First-principles data

crystal, symmetry, system, method, result
Ni2GeSi, Pmn21, -2% biaxial strain in the (001) plane, GGA-PBEsol, longest Ge–X distance (X = first-shell neighbor) 2.690 Å; perpendicular strain ε_⊥ along the (001) normal 2.268 %
orthorhombic CGeSi4, No. 44, -1.5% [100] uniaxial strain, GGA-PBEsol, longest Ge–X distance (X = first-shell neighbor) 2.327 Å; ⟨ε_⊥⟩ 0.396 %
orthorhombic Sc3Co2Ge3, No. 63, biaxially strained by -1% in the (001) plane, r2SCAN meta-GGA, longest Ge–X distance (X = first-shell neighbor) 2.461 Å; perpendicular strain ε_⊥ along the (001) normal 0.851 %
GeSi2O6, C2, -0.8% biaxial strain in the (001) plane, GGA-PBEsol, longest Ge–X distance (X = first-shell neighbor) 1.743 Å; perpendicular strain ε_⊥ along the (001) normal 0.280 %
monoclinic ordered GeS0.25Se0.75, No. 6, biaxially strained by -3% in the (001) plane, rev-vdW-DF2, longest Ge–X distance (X = first-shell neighbor) 2.612 Å; perpendicular strain ε_⊥ along the (001) normal 0.934 %
PdNiGe2, Pmn21, -, GGA-PBEsol, longest Ge–X distance (X = first-shell neighbor) 2.886 Å
orthorhombic Pt5NiGe3Si, No. 38, -1% [100] uniaxial strain, GGA-PBEsol, longest Ge–X distance (X = first-shell neighbor) 2.645 Å; ⟨ε_⊥⟩ 0.440 %
monoclinic Ge8Si7C, No. 8, pressurized to 6 GPa, DFT-LDA, longest Ge–X distance (X = first-shell neighbor) 2.401 Å; volumetric strain -5.690 %
orthorhombic ordered Ge0.75Si0.25O2, No. 65, biaxially strained by +0.5% in the (001) plane, r2SCAN meta-GGA, longest Ge–X distance (X = first-shell neighbor) 1.926 Å; perpendicular strain ε_⊥ along the (001) normal -0.280 %
monoclinic TiNi3GeSi3, No. 6, biaxially strained by +1.5% in the (001) plane, GGA-PBE, longest Ge–X distance (X = first-shell neighbor) 2.789 Å; perpendicular strain ε_⊥ along the (001) normal -1.734 %
Si3CGe2, Imm2, -1% uniaxial strain along [010], GGA-PBE, longest Ge–X distance (X = first-shell neighbor) 2.406 Å; ⟨ε_⊥⟩ 0.208 %
orthorhombic GeZrO4, No. 65, -, GGA-PBEsol, longest Ge–X distance (X = first-shell neighbor) 1.961 Å
GeSi2N4, Cc, -3% biaxial strain in the (001) plane, GGA-PBE, longest Ge–X distance (X = first-shell neighbor) 1.835 Å; perpendicular strain ε_⊥ along the (001) normal 1.782 %
orthorhombic ordered PtGe0.5Si0.5, No. 26, -, GGA-PBEsol, longest Ge–X distance (X = first-shell neighbor) 2.948 Å
orthorhombic germanium monosulfide, No. 62, biaxially strained by +1% in the (100) plane, rev-vdW-DF2, longest Ge–X distance (X = first-shell neighbor) 2.477 Å; perpendicular strain ε_⊥ along the (100) normal -0.406 %
Si4GeSn3, P2, +2% uniaxial strain along [010], r2SCAN meta-GGA, longest Ge–X distance (X = first-shell neighbor) 2.630 Å; ⟨ε_⊥⟩ -0.556 %
orthorhombic VGeSi, No. 22, -, GGA-PBE, longest Ge–X distance (X = first-shell neighbor) 2.794 Å
monoclinic ScTaPb2Ge2, No. 5, biaxially strained by +3% in the (100) plane, GGA-PBE, longest Ge–X distance (X = first-shell neighbor) 3.074 Å; perpendicular strain ε_⊥ along the (100) normal -1.964 %
monoclinic Ge2SnSiO8, No. 6, biaxially strained by -1% in the (001) plane, GGA-PBEsol, longest Ge–X distance (X = first-shell neighbor) 1.925 Å; perpendicular strain ε_⊥ along the (001) normal 1.165 %
KLi3GeO4, P-1, -, GGA-PBEsol, longest Ge–X distance (X = first-shell neighbor) 1.847 Å
monoclinic Pd2Ni2GeSi3, No. 6, biaxially strained by -1% in the (001) plane, GGA-PBEsol, longest Ge–X distance (X = first-shell neighbor) 2.529 Å; perpendicular strain ε_⊥ along the (001) normal 1.114 %
monoclinic Ta2W2Ge3Si5, No. 6, +2.4% [001] uniaxial strain, r2SCAN meta-GGA, longest Ge–X distance (X = first-shell neighbor) 2.813 Å; ⟨ε_⊥⟩ -0.284 %
monoclinic PdNi3Ge4, No. 6, -2% [100] uniaxial strain, GGA-PBEsol, longest Ge–X distance (X = first-shell neighbor) 2.807 Å; ⟨ε_⊥⟩ 0.773 %
orthorhombic ordered Si0.5Ge0.5, No. 51, -2.4% [001] uniaxial strain, GGA-PBEsol, longest Ge–X distance (X = first-shell neighbor) 2.434 Å; ⟨ε_⊥⟩ 0.707 %
monoclinic Zn2SnGeN4, No. 7, pressurized to 7.5 GPa, GGA-PBE, longest Ge–X distance (X = first-shell neighbor) 1.873 Å; volumetric strain -4.522 %
monoclinic Sn2HfGeSi2N8, No. 6, biaxially strained by -0.8% in the (001) plane, DFT-LDA, longest Ge–X distance (X = first-shell neighbor) 1.911 Å; perpendicular strain ε_⊥ along the (001) normal 0.587 %
orthorhombic ZnGeO2, No. 36, -, rev-vdW-DF2, longest Ge–X distance (X = first-shell neighbor) 1.893 Å
monoclinic Si6C5Ge, No. 8, pressurized to 4 GPa, GGA-PBE, longest Ge–X distance (X = first-shell neighbor) 2.244 Å; volumetric strain -2.260 %
orthorhombic SnGeO2S2, No. 65, -, GGA-PBE, longest Ge–X distance (X = first-shell neighbor) 2.032 Å
PtGe2, Pnnm, -, GGA-PBE, longest Ge–X distance (X = first-shell neighbor) 2.568 Å
orthorhombic TaHf2NbGe4, No. 47, -, GGA-PBEsol, longest Ge–X distance (X = first-shell neighbor) 3.110 Å
IrPtGe2, Pmc21, -2.4% biaxial strain in the (010) plane, GGA-PBE, longest Ge–X distance (X = first-shell neighbor) 2.954 Å; perpendicular strain ε_⊥ along the (010) normal 2.670 %